First-principles data

At the rev-vdW-DF2 level, HCOOH* dissociation into HCO* and OH* on Ir(111) with 7.8 preadsorbed CO per nm² (simulation cell of 1.03 nm² in the surface plane) (remark: the layer rearranges into a higher form than its reference, and a lower one may exist) shows a carbon-oxygen distance in the activated complex (bond being broken) of 2.06 angstrom, an absolute value of the transition-state imaginary frequency, frozen slab of 181 1/cm, a Q_ads^TS (Bader, net) of -0.59 e and a zero-point vibrational energy correction to the forward reaction barrier of -0.05 eV.